Computed values

Formula  Space group  System  Functional  Result
Pd2Al3  P-3m1  free-standing 0.98 nm diameter [2-1-10] nanowire, 20 atoms per repeat, as Al12Pd8  DFT (r2SCAN)  fractional coordination loss 1 − ⟨Z⟩/Z_bulk of the ideal cut (neighbors within 3.08 Å) 27 %; proportion of under-coordinated atoms in the unrelaxed, as-cut geometry 80 %
orthorhombic TiSi₂  Cmcm  unsupported Ø 0.78 nm nanowire with [100] axial orientation, made, 12 atoms/cell, cell formula Ti₄Si₈  DFT (r2SCAN)  fractional coordination loss 1 − ⟨Z⟩/Z_bulk of the ideal cut (neighbors within 3.1 Å) 31 %; proportion of under-coordinated atoms in the unrelaxed, as-cut geometry 83 %